DFT results

crystal & space group & functional & bulk modulus [GPa] \\
\hline
orthorhombic CaHf2N3 & Immm, No. 71 & r2SCAN & 161 \\
tetragonal PdSb5Ti10 & I422, No. 97 & r2SCAN & 131 \\